DFT results

Q: What does DFT-HSE06 give for the (010) BaMo$_2$F$_8$ surface (Immm) (12.5 Å slab) (remark: not the ground state)?
A: The ionization energy is 6.4 eV.

Task: estimate the DFT-HSE06 result for the (11-20) surface of CdZn4SeTe4 (R3m) (4.3 Å film).
Answer: ionization energy 6.0 eV

Q: What does DFT-PBEsol give for the (001) surface of ZnWO4 (P21/c) (7.7 Å film)?
A: The ionization energy is 7.1 eV.

Task: estimate the DFT-PBEsol result for the (100) SrIn$_2$I$_4$ surface (C2/m) (18.2 Å slab).
Answer: ionization energy 5.6 eV